DFT results

compound; symmetry; method; result
CrPd₉In₂; P4/mmm, No. 123; DFT (r2SCAN); "Bader partial charge averaged over Cr sites 1.04 e; Bader partial charge averaged over Pd sites -0.30 e; Bader partial charge averaged over In sites 0.84 e"
Sr₄Pd₂In₃; C2/m, No. 12; DFT (r2SCAN); "Bader partial charge averaged over Sr sites 1.21 e; Bader partial charge averaged over Pd sites -1.27 e; Bader partial charge averaged over In sites -0.77 e"